Simulation summary

| Compound | Symmetry | Method | Remark | E_mix (ref. Zn4Se3Te and Mg4Se3Te, both Cm) [meV atom⁻¹] |
|---|---|---|---|---|
| ordered Mg0.25Zn0.75Se0.75Te0.25 | Cm | PBEsol+D3 | - | 10.87 |
| ordered Mg0.75Zn0.25Se0.75Te0.25 | Cm | LAK | doubtful: it includes the strain energy of another functional's geometry | 5.914 |